Calculated properties

With GFN1-xTB (tight binding), we obtain for trigonal InGa4AlAs6 (#156) (remark: without LO-TO splitting) a highest zone-center phonon frequency of 338 cm⁻¹.
Calculations on monoclinic Hf2TiVO8 (#8) (+2% biaxial strain in the (100) plane) with DFT (r2SCAN) yield a lattice constant a of 12.39 Å, a lattice constant b of 3.944 Å, a lattice constant c of 6.857 Å, a density of 6.059 g/cm³, a mean distance to the nearest neighbour of 1.898 Å and a shortest distance from V to its first shell of neighbours of 1.743 Å.
With EAM (force field), we obtain for tetragonal Fe2Co3Pt3 (#99) (+1% uniaxial strain along [100], other dimensions held) an energy relative to the unstrained cell of 1.122 meV/atom and a uniaxial stress, positive in tension of 2.888 GPa.
Calculations on tetragonal Sr2NbSnO6 (#83) with MACE-MPA-0 (machine-learned potential) yield a shear modulus (Hill average) of 70.23 GPa, a Young's modulus (Hill average) of 177.4 GPa, an elastic constant C11 of 198.6 GPa, an elastic constant C12 of 81.53 GPa, an elastic constant C13 of 78.61 GPa and an elastic constant C33 of 254.6 GPa.